First-principles data

According to r²SCAN, neutral Bi_Sb in BiAg4Sb (No. 216) (48-atom host supercell) (remark: doubtful) has a density of states within about 0.4 eV of the Fermi energy of 0.392 states/eV per atom. According to HSE, Hg substituting for Ga in Nb4InGaB2 (P-6m2) (1 in 4) has a density of states within about 0.4 eV of the Fermi energy of 0.246 states/eV per atom. At the r²SCAN level, Sb_Ge (9-fold site) in Co2FeGe2 (No. 51) (25% Sb substitution) shows a density of states within about 0.4 eV of the Fermi energy of 0.639 states/eV per atom, a spin polarization near the Fermi level of -27.50 %, a net μ_spin per cell of 6.831 Bohr magnetons and a largest on-site spin moment of 2.798 Bohr magnetons. At the mBEEF level, NiPd2Co2Fe5 (No. 123) shows a density of states within about 0.4 eV of the Fermi energy of 0.658 states/eV per atom, a spin polarization near the Fermi level of -61.49 % and a largest on-site spin moment of 3.164 Bohr magnetons. According to GGA-PBEsol, a neutral Nb interstitial in Ti2TaNbC2 (P3m1) (48-atom cell) has a density of states within about 0.4 eV of the Fermi energy of 0.663 states/eV per atom. At the r²SCAN-L level, Al3CuTi2 (No. 156) shows a density of states within about 0.4 eV of the Fermi energy of 0.702 states/eV per atom. At the DFT-LDA level, Se_S (4-fold site) in VTiS3 (No. 11) (1 of 18 replaced) shows a density of states within about 0.4 eV of the Fermi energy of 0.666 states/eV per atom. According to GGA-PBEsol, neutral Al_Pd in AlNiPdHf (No. 187) (32-atom host supercell) has a density of states within about 0.4 eV of the Fermi energy of 0.506 states/eV per atom. At the r²SCAN level, Al4Pt2Rh (No. 12) shows a density of states within about 0.4 eV of the Fermi energy of 0.159 states/eV per atom. At the r²SCAN+D3(BJ)-ATM level, As_Si (site 2 of 2) in CaSi3 (No. 139) (1 of 48 replaced) shows a density of states within about 0.4 eV of the Fermi energy of 0.309 states/eV per atom. At the HSE12 level, neutral H_i in Ti2LaBa2O7 (No. 139) (24-atom host supercell) shows a density of states within about 0.4 eV of the Fermi energy of 0.070 states/eV per atom. According to DFT-LDA, Ge_Ga in Ga3Ta2Hf3 (No. 193) (1 of 12 replaced) has a density of states within about 0.4 eV of the Fermi energy of 0.534 states/eV per atom. At the DFT-LDA level, CrY2MgB (No. 123) shows a density of states within about 0.4 eV of the Fermi energy of 0.941 states/eV per atom, a spin polarization near the Fermi level of -20.14 % and a largest on-site spin moment of 2.373 Bohr magnetons. At the GGA-PBEsol level, Pd_Ni (next to 12 Ni) in Ni7Co (No. 225) (1 of 28 replaced) shows a density of states within about 0.4 eV of the Fermi energy of 1.385 states/eV per atom, a spin polarization near the Fermi level of -72.55 %, a net μ_spin per cell of 25.04 Bohr magnetons and a largest on-site spin moment of 1.823 Bohr magnetons. At the HSE level, neutral V_O (6-fold site) in Ta2CaBaO6 (No. 123) (30-atom host supercell) shows a density of states within about 0.4 eV of the Fermi energy of 0.195 states/eV per atom. According to GGA-PBEsol, neutral Al_Sb in AlZr4C2Sb (No. 187) (32-atom host supercell) has a density of states within about 0.4 eV of the Fermi energy of 0.380 states/eV per atom. At the DFT-LDA level, Se_Br in ZrIBr2 (No. 63) (1 of 16 replaced) shows a density of states within about 0.4 eV of the Fermi energy of 0.463 states/eV per atom. According to MS-PBEl, SnInAu2Cd2 (No. 115) has a density of states within about 0.4 eV of the Fermi energy of 0.347 states/eV per atom. At the HSE level, Zn_Al in AlRuMo (No. 107) (1 of 9 replaced) shows a density of states within about 0.4 eV of the Fermi energy of 0.407 states/eV per atom. At the DFT-LDA level, neutral V_S (next to 3 W) in W3NbS4Se4 (No. 187) (36-atom host supercell) shows a density of states within about 0.4 eV of the Fermi energy of 0.273 states/eV per atom. According to r²SCAN, a neutral Fe vacancy (site 3 of 6) in Fe14CoSi (Cmmm) (32-atom cell) has a density of states within about 0.4 eV of the Fermi energy of 0.588 states/eV per atom, a spin polarization near the Fermi level of -44.08 %, a net μ_spin per cell of 74.73 Bohr magnetons and a largest on-site spin moment of 2.937 Bohr magnetons. According to HSE, PtCo8 (No. 139) (remark: doubtful: the cells may be in different spin or electronic states, so their differences needn't come from the stated change) has a density of states within about 0.4 eV of the Fermi energy of 0.410 states/eV per atom, a spin polarization near the Fermi level of -59.00 % and a largest on-site spin moment of 2.065 Bohr magnetons. At the GGA-PBEsol level, Pt_Fe in CuAl2-type iron digermanide (1 of 8 replaced) shows a density of states within about 0.4 eV of the Fermi energy of 0.551 states/eV per atom, a spin polarization near the Fermi level of -27.16 %, a net μ_spin per cell of 7.149 Bohr magnetons and a largest on-site spin moment of 1.489 Bohr magnetons. At the GGA-PBEsol level, neutral Vac_V (6-fold site) in GaV3C2 (No. 194) (48-atom host supercell) shows a density of states within about 0.4 eV of the Fermi energy of 0.519 states/eV per atom. According to r²SCAN, Pt_Cu in Al4CuRh3La2 (No. 115) (1 of 4 replaced) has a density of states within about 0.4 eV of the Fermi energy of 0.681 states/eV per atom. According to HSE, Sn_Si (site 2 of 2) in AgCa2Si3 (No. 69) (1 of 12 replaced) has a density of states within about 0.4 eV of the Fermi energy of 0.151 states/eV per atom. According to GGA-PBEsol, neutral Sn_i in Sn2Ti6O (No. 164) (27-atom host supercell) has a density of states within about 0.4 eV of the Fermi energy of 0.860 states/eV per atom. According to GGA-PBEsol, Ga2La (No. 65) ((11-20) biaxial strain, ε_∥ = -2.4%) has a density of states within about 0.4 eV of the Fermi energy of 0.656 states/eV per atom. At the GGA-PBEsol level, a neutral H interstitial in Fe15Pd (Pm-3m) (32-atom cell) shows a density of states within about 0.4 eV of the Fermi energy of 0.926 states/eV per atom, a spin polarization near the Fermi level of 12.50 %, a net μ_spin per cell of 69.81 Bohr magnetons and a largest on-site spin moment of 2.453 Bohr magnetons. At the GGA-PBEsol level, Mo substituting for Fe (next to 4 Fe and 8 Ni) in Fe5Pt2PdNi2 (P4mm) (20% Mo) shows a density of states within about 0.4 eV of the Fermi energy of 0.883 states/eV per atom, a spin polarization near the Fermi level of -29.50 %, a net μ_spin per cell of 12.82 Bohr magnetons and a largest on-site spin moment of 2.831 Bohr magnetons. According to r²SCAN, Ni3RuLa2Si4 (No. 115) has a density of states within about 0.4 eV of the Fermi energy of 0.456 states/eV per atom. According to HSE, As substituting for Ge (next to 2 Ge and 2 Sn) in SnGe4C (I-4m2) (1 in 20) has a density of states within about 0.4 eV of the Fermi energy of 0.125 states/eV per atom.